crystal; space group; method; remark; MgZrNi₂–MgHfNi₂ mixing energy (P4/mmm endmembers as reference) [meV/atom]
HfMg₂Ni₄Zr; Cmmm, #65; optPBE-vdW; doubtful: it includes the strain energy of another functional's geometry; 0.705